First-principles data

The band of the symmetric N-H stretch of NH2 bonded to Si (one mode per cell) at the reacting site after the step N-H* + Hf(NEtMe)4 → N-Hf(NEtMe)3* + HNEtMe on β-Si3N4(0001) with 6.0 NH2 and 6.0 NH per nm² (1.5 nm² cell) was studied in rev-vdW-DF2 (remark: not checked against measurements; the product may have lower forms), where its out-of-plane IR intensity per cell equals 0.7 km/mol.
Within rev-vdW-DF2, the band of the bend of CH bonded to two C and Ru (mixed with the skeletal bend at CH bonded to two C and Ru; the 6th highest in wavenumber of 6 such; 5 modes per cell) at the reacting site after the step RuCp2 → Ru(C5H5)* + C5H5* on (2×2)-O/Ir(111), 0.25 ML in fcc hollow sites (1.0 nm² per periodic cell) (remark: not checked against measurements; the product may have lower forms) is found to have an out-of-plane IR intensity per cell of 22 km/mol.
Within DFT (PBEsol), the band of the wag of NH2 bonded to Al (mixed with the torsion of NH2 bonded to Al; 5 modes per cell) at the reacting site before the step N-H* + HfCl4 → N-HfCl3* + HCl on (NH2 + H)/AlN(10-10) at full coverage (one NH2 atop each surface Al, one H atop each surface N) (0.9 nm² per periodic cell) (remark: not checked against measurements) is found to have an out-of-plane IR intensity per cell of 0.8 km/mol.
Within DFT (PBEsol), the band of the Si-H stretch of SiH bonded to three Si (4 modes per cell) at the reacting site after the step Si-H* + Ru(EtCp)(dmpd) → Si-Ru(EtCp)* + Hdmpd (dmpd = 2,4-dimethylpentadienyl) on Si(100)-(2×1):H with one H bonded to each Si of every dimer (1.2 nm² per periodic cell) (remark: not checked against measurements; the product may have lower forms) is found to have an out-of-plane IR intensity per cell of 33 km/mol.
Within DFT (PBEsol), the band of the Si-O stretch of OH bonded to Si (mixed with the motion of the slab's own bonds; the lower in wavenumber of 2 such; 4 modes per cell) at the reacting site before the step O-H* + SiMe2(NMe2)2 → O-SiMe(NMe2)2* + CH4 on amorphous SiO2 surface carrying 4.1 × 10¹⁴ OH/cm² (1.5 nm² per periodic cell) (remark: not checked against measurements; one small patch, and a learned potential made the glass; rough, from few k-points) is found to have an absolute IR intensity A per cell (E ∥ surface, both directions summed) of 580 km/mol.
Within DFT (PBEsol), the band of the rock of CH3 bonded to Si (mixed with the Si-O stretch of OH bonded to Si; the highest in wavenumber of 3 such; 3 modes per cell) at the reacting site after the step O-H* + SiMe3(NMe2) → O-SiMe3* + HNMe2 on 4H-SiC(0001) with one Si–OH bond at every outermost Si atom (1.0 nm² per periodic cell) (remark: not checked against measurements; an idealized termination; the product may have lower forms) is found to have an out-of-plane IR intensity per cell of 60 km/mol.
The band of the bend of OH bonded to two Hf (the highest in wavenumber of 3 such; 4 modes per cell) on hydroxyl-covered monoclinic HfO2(001) with 7.6 bridged OH groups per nm² (1.1 nm² per periodic cell) was studied in rev-vdW-DF2 (remark: not checked against measurements), where its out-of-plane IR intensity per cell equals 3.1 km/mol.
Within DFT (PBEsol), the band of the skeletal bend at Mo bonded to Cl and three O (mixed with the skeletal bend at Ge bonded to three Ge and O; the lower in wavenumber of 2 such; one mode per cell) at the reacting site after the step O-H* + MoO2Cl2 → O-MoO2Cl* + HCl on (2×1)-reconstructed Ge(100) surface with each dimer capped by one OH and one H and all OH on the same side of the row (1.3 nm² per periodic cell) (remark: not checked against measurements; the product may have lower forms; rough, from few k-points) is found to have an absolute IR intensity A per cell (E ∥ surface, both directions summed) of 7.6 km/mol.